First-principles data

| formula | symmetry | system | theory | remark | result |
|---|---|---|---|---|---|
| ScGeSbO6 | P42nm | Sb on Ge's site | r²SCAN with HSE06 band edges | further charges may be stable | unpaired electrons (charge +1) 0.00; unpaired electrons (charge 0) 1 |
| NdOs<sub>2</sub>Si<sub>2</sub> | I4/mmm, #139 | (001)-oriented surface, top layer Si, then 2 Os | r²SCAN | - | work function 4.89 eV |
| cassiterite (tin dioxide) | - | Al<sub>i</sub> defect | HSE06 | further charges may be stable | transition level below conduction band (+3/+2) 0.22 eV; transition level below conduction band (+2/+1) 0.10 eV; transition level below conduction band (+1/0) 0.03 eV |
| MnAl2(PO4)2(OH)2·8H2O | P-1 | - | r²SCAN+U | - | net moment 0.12 μB/atom |
| C<sub>8</sub>H<sub>20</sub>Cl<sub>4</sub>N<sub>2</sub>Pb | P2<sub>1</sub>/c, #14 | V<sub>H</sub> defect, Wyckoff position 4e at (0.48, 0.71, 0.28) | HSE06 | further charges may be stable; By its imaginary polar vibration the perfect crystal would distort at 0 K, and these numbers are for the undistorted form | transition level above valence band (+1/0) 0.94 eV; transition level below conduction band (+1/0) 2.95 eV |
| ruthenium dioxide | P4<sub>2</sub>/mnm, #136 | isolated Co impurity | r²SCAN | it replaces Ru; with a chemical potential of -1.38 eV for the replaced atom | heat of solution from its element -1.23 eV |
| Ni0.75Co0.25TiO3 | R-3 | random alloy | HSE06 | - | computed band gap 3.69 eV |
| m-zirconia | - | Ta<sub>Zr</sub>–Sr<sub>Zr</sub> complex | r²SCAN | - | binding energy (positive if they attract) (Sr_Zr(-2) + Ta_Zr(+1) → Sr_Zr–Ta_Zr(-1)) 0.51 eV; binding energy (positive if they attract) (Sr_Zr(-2) + Ta_Zr(0) → Sr_Zr–Ta_Zr(-2)) 0.20 eV |
| Bi<sub>3</sub>TaO<sub>7</sub> | P-1, #2 | Ta<sub>i</sub> defect | r²SCAN with HSE06 band edges | further charges may be stable | unpaired electrons (charge +5) 0.00; unpaired electrons (charge +4) 1; unpaired electrons (charge +1) 0.00 |
| brownmillerite dicalcium aluminate | - | H<sub>i</sub> defect, growth conditions most conducive to defect formation | r²SCAN with HSE06 band edges | - | formation energy with Fermi level in mid gap 1.60 eV |
| Sr<sub>3</sub>Te<sub>2</sub>S | I4/mmm, #139 | V<sub>S</sub> defect | r²SCAN+rVV10 with HSE06 band edges | further charges may be stable | unpaired electrons (charge +2) 0.00; unpaired electrons (charge +1) 1; unpaired electrons (charge 0) 0.00 |
| Y2Cu2O5 | Pnma | (100) surface, ending in CuO2 over CuO2 and Y4O2 | r²SCAN | - | surface energy 0.84 J/m2 |
| olivine-type magnesium thioaluminate | - | (110)-oriented surface, top layer AlS<sub>4</sub>, then Mg | r²SCAN | - | surface energy 0.83 J/m2 |
| triclinic scandium sesquisulfide | P-1 | samarium substituting for scandium, site 2i at 0.33 0.75 0.75, in the growth that favours it most | r²SCAN with HSE06 band edges | - | formation energy with Fermi level at valence band top (charge 0) 0.55 eV |
| Cu2MgSiSe3S | Cm | Se on S's site, in the growth that favours it most | r²SCAN with HSE06 band edges | - | formation energy with Fermi level in mid gap -0.04 eV |
| post-perovskite ferric oxide | Cmcm, #63 | (001)-oriented surface, top layer a half-occupied layer of FeO, then O | r²SCAN+U | - | moment within spheres of topmost atoms (Fe) 3.78 μB |